Q: What does r²SCAN on HSE06 geometries give for the Be_Ga–Mn_Ga pair in hexagonal gallium mononitride (charge +1, spin 1, about Cs symmetry, nucleus: Ga with 4 N at 1.93 to 2.02 Å, 3.2 Å from the atom with the most spin, mean of 2 alike) (remark: the isotropic part lacks core polarization; in a test radical the isotropic part was over 25% off the all-electron value)?
A: The isotropic hf interaction constant a of ⁶⁹Ga is 29.1 MHz and the anisotropic part (A∥ − a_iso)/2 of the ⁶⁹Ga hyperfine interaction is 1.90 MHz.